As-vacancy defect near the interface of pseudomorphically strained In0.5Al0.5As on In0.5Ga0.5As(001), depth in In0.5Ga0.5As = 9.5 Å relative to interface 2, first-shell neighbours 2×Ga, 2×In / TASK (remark: one site in one model; one charge is only metastable; the defect moves or rebonds away from this site; not converged with the cell's size; the same calculation in HSE06 missed its lab check) / -1/-3 trap level above the In0.5Ga0.5As valence band edge: 1.03 eV / -2/-3 trap level above the In0.5Ga0.5As valence band edge: 0.96 eV
a 5-atom Re cluster on bare GaAs(110), lowest form found, unreacted with the surface / r²SCAN+rVV10 (remark: this method missed its lab check; rests on an intact structure that is metastable against reacting with the surface) / binding energy per atom relative to isolated adatoms (positive = bound): 1.41 eV / energy per atom above the bulk-metal reference: 2.73 eV / binding energy per atom relative to free atoms (positive = bound): 5.23 eV / reaction energy for dissociation into adsorbed fragments of 3 and 2 atoms: 1.95 eV
(0001)-oriented β-Si3N4 with 6.0 NH2 and 6.0 NH surface species per nm², band of the rock of CH3 bonded to C (mixed with the rock of CH2 bonded to C and N; the lower in wavenumber of 2 such; 2 modes per cell) at the reacting site after the step N-H* + Hf(NEtMe)4 → N-Hf(NEtMe)3* + HNEtMe, cell area 1.5 nm² / GGA-PBEsol (remark: not checked against measurements; the product may have lower forms; rough, from few k-points) / sum of the two in-plane components of the infrared intensity per cell: 13 km/mol
amorphous ternary oxide containing indium and gallium in a mole ratio of 2 to 1, Ga atom (with a share of the trapped electrons; neighbours O at 1.83, 1.88 and 1.90 Å; nearest metal In at 2.95 Å; 2.68 Å from the defect) at an O vacancy holding one H (charge -1; as H on metal; the missing O was bonded to 4 In; nearest metals In at 2.1 Å, In at 2.2 Å, In at 2.3 Å, In at 2.4 Å and Ga at 2.7 Å) / r²SCAN (remark: not checked against measurements; a learned potential made the glass; it may ionize in a larger cell; metals trap two of the electrons, and in HSE06 such forms are almost never as stable as charge +1; without the cell's charged background, about 0.2 eV higher per unit of positive charge; with the core hole its sign may differ) / Ga 1s binding energy shift in the initial-state approximation, relative to the Ga mean in the pristine film: -0.18 eV / initial-state contribution to the Ga 1s binding energy shift, referenced to the same atom with no defect present: 0.14 eV
HfO2(-111) (monoclinic, fluorinated, F coverage 18.3 nm⁻²), surface Hf atom (bonded to 5 F and O, and to N of the adsorbate; 0.7 Å below the adsorbate-free surface's top heavy atom) beside intact adsorbed ZrCp(NMe2)3, adsorbed at an areal density of 0.76/nm² / HSE06 ΔSCF on r²SCAN+rVV10 geometries (remark: its lab check passed, but had no case like this; the surface is metastable, as it has a lower form; partly dissociated, with a bond stretched by over 18%; a bond of the surface opens; less sure, as electrons probably drifted into a level that the hole pulls down; less sure for a transition metal in a compound) / Hf 4f7/2 relative binding energy (substrate line set to zero): 1.63 eV
Si, Au(Si)–Na(i) center, charge -1, spin 1/2, about C1 symmetry, nucleus: Si with 4 Si at 2.35 to 2.36 Å, 5.89 Å from the atom with the most spin / r²SCAN on HSE06 geometries / Voronoi spin population of the atom: 0.034 electrons
amorphous In-Ga oxide (In:Ga = 1:1), In atom (bonded to 6 O; 3.79 Å from the defect) at an O vacancy with one H 3.2 Å away (charge -1; as H on metal; the missing O was bonded to 1 In and 2 Ga; the metals nearest to the vacant site are In at 1.7 Å, Ga at 1.7 Å, Ga at 2.2 Å, Ga at 2.6 Å and Ga at 3.5 Å) / LAK on r²SCAN geometries (remark: such values missed their lab check, which had only other elements; a learned potential made the glass; metals trap two of the electrons, and in HSE06 such forms are almost never as stable as charge +1; includes a lasting rearrangement of the glass) / ¹¹⁵In NQCC (C_Q): 96 MHz
cobalt interstitial in amorphous Al3O3N, total cell charge +2, mean over cells of the lowest-energy site / r²SCAN (remark: a learned potential made the glass) / atoms-in-molecules (AIM) charge on Co: 1.11 e / M_tot: 3 μ_B
InGaZnO4 (R3m) with B on 25% of the Zn sites (3.1×10²¹ cm⁻³), crystal with Ga and Zn in separate layers, periodic array of neutral dopants, at the undoped r2SCAN lattice, site symmetry m, no spin-orbit coupling / r²SCAN (remark: not checked against measurements; the host is distorted throughout the cell; another form is close in energy, and other methods may prefer it) / height of the Fermi level above the conduction band bottom for rigid-band doping of the pure crystal to the same free-electron density: 1.979 eV / N(E_F) of the undoped host with rigid bands filled to the same electron concentration: 3.4e+21 per eV per cm³
Ta-O bond breaking by OH⁻(aq) in Ta2O5 modeled as a TaO(OH)2-OTaO(OH)2 cluster, 2 extra explicit H2O, [etchant] = 1 M, hydrolysis pathway / r²SCAN-D4/SMD//B3LYP-D4 (remark: this method missed its lab check; includes the metal's uptake of water; the metal may hold too few waters; forms with a further bridge, which can be much lower, were left out) / relative Gibbs energy of the pre-reactive complex (25 °C, separated reactants as zero): -121.4 kJ mol⁻¹ / G(product complex) − G(separated reactants) at 25 °C: -76.5 kJ mol⁻¹
reaction SiHCl3* → SiCl3* + H* on Si-terminated PtSi(011) (axes b < a < c) precovered with 17.7 Pt per nm², surface cell area 1.58 nm² / optB88-vdW//rev-vdW-DF2 (remark: the same calculation in rev-vdW-DF2 missed its lab check on clean surfaces' barriers; the clean surface was searched harder than the layer; the saddle is mainly another motion than the bond's breaking; it binds differently on the clean surface) / ΔE_TS relative to the clean surface (gas-phase reference for both): -0.58 eV
reactant complex of the gas-phase ligand exchange Cu(dmap)2 + AlCl3 → Cu(dmap)Cl + Al(dmap)Cl2, doublet; dmap: 1-dimethylamino-2-propoxide / ωB97X-D3(BJ) / entropy relative to the separated reactants at 298 K and 1 bar: -189.2 J/(mol K) / Hirshfeld charge of the first reactant fragment: 0.35 e / net spin population (α − β) on the first reactant moiety: 1.00
In-Ga-Zn oxide (amorphous, 2:1:1 metal atomic ratio), In atom (bonded to 6 O; 3.47 Å from the defect) at an O vacancy holding two H (charge 0; as two H on metals; the missing O was bonded to 1 In, 2 Ga and 1 Zn; nearest metals Ga at 1.7 Å, Zn at 1.8 Å, In at 2.2 Å, Ga at 3.1 Å and In at 3.7 Å) / LAK on r²SCAN geometries (remark: such values missed their lab check, which had only other elements; a learned potential made the glass) / ¹¹⁵In NQCC (C_Q): 196 MHz
N on Si's site with added H near the interface of Si4O5N2 on Si(001), 3.9 Å into the Si from interface 1 / r²SCAN (remark: one site in one model; shallow levels aren't counted) / stable charge state throughout the Si band gap: 0.00 e
ligand redistribution Rh(CH2CHCH2)3(g) + TiCl4(g) → Rh(CH2CHCH2)2Cl(g) + Ti(CH2CHCH2)Cl3(g) / ωB97X-D3(BJ) / entropy of reaction at 298 K and 1 bar: 47.2 J/(mol K) / zero-point energy difference (products minus reactants): -4.0 kJ mol⁻¹
CoSi2 (Fm-3m, cubic), dissolved Sc, element-rich limits at μ_i = μ_i(pure element) or where a vacancy formation energy reaches zero, other compounds neglected / optB86b-vdW on r²SCAN geometries (remark: the same calculation in r2SCAN missed its lab check; this route is in doubt) / activation energy for Co-vacancy-mediated diffusion at equilibrium under Co-rich conditions, referenced to the most stable site: 6.12 eV / equilibrium activation energy for diffusion by the Co vacancy mechanism, relative to its most stable site (Si-rich limit): 2.77 eV
TiN/o-ZrO2/TiN stack in short circuit ((001)-oriented Pca2_1 film, Ti-terminated (111) electrodes), 8 cation planes thick, rock-salt TiN strained to fit the film, abrupt single-domain model, polarization counted from cubic fluorite, with 1/2 O added for each outermost cation at its top interface, polarized away from the top interface / r²SCAN+rVV10 (remark: not checked against measurements) / mid-film ε_⊥ (vs. bulk clamped to the film's in-plane lattice): 0.1 % / bulk ⟨Δz⟩ (mean out-of-plane polar cation–anion offset): 0.29 Å
gaseous Co(CO)2(NO)(thf), name: dicarbonyl(nitrosyl)(tetrahydrofuran)cobalt / ωB97M-V without VV10//ωB97X-D3(BJ) (remark: not checked against measurements; spin-contaminated) / static isotropic electronic polarizability α_iso: 18.8 Å^3
fluorinated α-Al2O3(0001), with 15.3 bridging F per nm², then modified (O replaced by 2 F: 0.7 per nm²), recoil ejection of O from the surface, kick along the outward normal to the O atom, which has 3 O-Al bonds to the surface and lies 4.54 Å below the highest atom, 1.37 nm² cell at 0 K / RPBE on r²SCAN geometries (remark: not checked against measurements) / E_removal (neutral O to infinite separation, unrelaxed): 9.23 eV
amorphous In-Ga-Zn oxide (In:Ga:Zn = 1:1:2), O atom (bonded to 2 Ga and 1 Zn; 3.07 Å from the defect) (the lower in coupling of 2 such) at an O vacancy holding one H (charge +1; as H on metal; the missing O was bonded to 2 Ga and 1 Zn; nearest metals Ga at 1.7 Å, Zn at 2.1 Å, Ga at 2.4 Å, Zn at 3.5 Å and Zn at 3.6 Å) / r²SCAN (remark: such values missed their lab check; a learned potential made the glass) / ¹⁷O quadrupolar coupling constant C_Q: 5.01 MHz / electric field gradient asymmetry parameter: 0.61
single Ti adatom on Cu(111) with both in-plane lattice constants reduced by 1.5% / GGA-PBEsol (remark: not checked against measurements) / adatom migration barrier for hopping in the most favourable direction: 0.010 eV
4H-CSi (P6_3mc, hexagonal), Y(Si) defect, quasi-cubic Si site, spin moment 0 μB in charge state +1 and 1 μB in charge state 0 / HSE (remark: the spin is unsure; may be a broken-symmetry spin state; the carrier changes its orbital on the way; such barriers missed their lab check, and real ones can be far lower) / E_b (Marcus), hole capture, q = 0: 0.01 eV
amorphous SiO2 with 4.1 Si-CH3 per nm², one impact of a neutral 15 eV Ar atom, incident along the normal, on a line that passes 0.98 Å from H 1.2 Å above the top and 1.54 Å from H 1.4 Å above the top, slab at 0 K, depths below the host's highest atom, negative above it / r²SCAN molecular dynamics (remark: the total energy wasn't well conserved; one trajectory, not a mean; a learned potential made the glass) / kinetic energy of the substrate at t = 49.3 fs: 5.81 eV / kinetic energy of the substrate at t = 70.7 fs: 5.56 eV / kinetic energy of the substrate at t = 167.8 fs: 6.16 eV / kinetic energy of the substrate at t = 251.4 fs: 4.86 eV / kinetic energy of the substrate at t = 341.1 fs: 5.00 eV / kinetic energy of the substrate at t = 503.1 fs: 4.02 eV
anatase TiO2 (I41/amd), Zn migration by the interstitial mechanism, path: the lowest for long-range travel, charge +2 / HSE (remark: not checked against measurements) / minimum eigenvalue of ΔP_ij = P_ij(saddle) − ⟨P_ij(ground state)⟩, averaged over orientations, P being the elastic dipole tensor (positive for expansion): -6.7 eV / intermediate principal value of the saddle-point elastic dipole tensor relative to the orientation-averaged ground state (positive = expansive): 4.2 eV / largest principal value of the saddle-point elastic dipole tensor relative to the orientationally averaged ground-state dipole tensor (positive for lattice expansion): 7.0 eV
SiMe3Cl adsorbed on fluorinated monoclinic ZrO2(001), with 7.5 bridging F per nm², coverage 0.93 per nm², reacted: split into SiC3H9 (on O) and Cl (on Zr), 1 Si-Cl bond opened / HSE06-D3//r²SCAN+rVV10 (remark: not checked against measurements; other products may be lower) / reactive adsorption energy relative to the gas-phase molecule (negative = exothermic): -1.44 eV
zircon-type O4SiZr, Er(Si) defect / r²SCAN (remark: this charge state isn't settled) / QTAIM charge of the Er atom with the defect in the +3 charge state: 2.11 e / QTAIM charge of the Er atom with the defect in the +2 charge state: 2.13 e / QTAIM charge of the Er atom with the defect in the -1 charge state: 2.12 e
uncovered MgO(100) substrate, one impact of a neutral 15 eV Ar atom, incident along the normal, on a line that passes 1.09 Å from O at the top and 1.11 Å from Mg at the top, slab at 0 K, at the moment of the greatest force on the projectile / RPBE on r²SCAN geometries (remark: not checked against measurements; one trajectory, not a mean) / potential energy referenced to the undisturbed surface and a distant projectile: 8.46 eV
amorphous In-Zn oxide (In:Zn = 1:3), O atom (bonded to 4 Zn; 3.19 Å from the defect) at an O vacancy (charge 0; the missing O was bonded to 1 In and 3 Zn; nearest metals In at 1.7 Å, Zn at 1.8 Å, Zn at 2.1 Å, Zn at 2.5 Å and In at 3.3 Å) / r²SCAN (remark: not checked against measurements; a learned potential made the glass; it may ionize in a larger cell; with the core hole its sign may differ) / O 1s binding energy shift in the initial-state approximation, relative to the O mean in the pristine film: 0.08 eV / initial-state contribution to the O 1s binding energy shift, referenced to the same atom with no defect present: 0.00 eV
N diffusion along the Rh(111)/Si-terminated 3C-SiC(111) coincidence interface, surface cell ratio 4:3, misorientation 30°, ε1 = 0.7% and ε2 = 0.7% in SiC / r²SCAN (remark: this method missed its lab check; an idealized interface) / activation energy for diffusion along [-101] (including any defect formation energy): 1.72 eV / activation energy for diffusion along [1-21] (including any defect formation energy): 1.72 eV / activation energy in the easiest direction minus the bulk value: 0.49 eV / lowest grain-boundary diffusion activation energy relative to bulk, including the segregation energy: -0.57 eV
Zn2SnO4 (P4122) with Ce on 12.5% of the Zn sites (3.1×10²¹ cm⁻³), periodic array of neutral dopants, site beside 4 O, at the undoped r2SCAN lattice, no spin-orbit coupling / HSE06 on r²SCAN geometries (remark: not checked against measurements; unreliable, as the coarse k-mesh may polarize the carriers falsely) / total moment μ_tot per dopant: 1.03 μ_B / Ce local moment: 0.93 μ_B / mag. moment on the atoms bonded to Ce: -0.02 μ_B
tetragonal SrTiO3 (I4/mcm), Pd on Ti's site, charge -2, spin 1, about Ci symmetry, nucleus: Ti with 6 O at 1.80 to 2.02 Å, 3.9 Å from the atom with the most spin, mean of 4 alike / r²SCAN on HSE06 geometries (remark: hardly checked against measurements for such a metal; much of the isotropic part may be the PAW potential's error; some of the distortion may be the host's own; the orbital term is left out, and may be large; in a test radical the isotropic part was over 25% off the all-electron value) / ⁴⁷Ti isotropic hyperfine coupling constant: -4.37 MHz
CTa (Fm-3m, cubic), migration of the vanadium interstitial / r²SCAN (remark: not checked against measurements) / migration energy for three-dimensional diffusion: 0.99 eV / solution energy at the highest saddle point, relative to bulk V: 8.67 eV